PbCd$_{3}$S$_{4}$ (#38) was studied in hybrid DFT (HSE06), where its calculated VBM–CBM gap equals 1.22 eV.
Within hybrid DFT (HSE06), ZnHgMgS$_{3}$ (#156) (-2.4% biaxial strain in the (0001) plane, other dimensions held) is found to have a calculated VBM–CBM gap of 2.07 eV.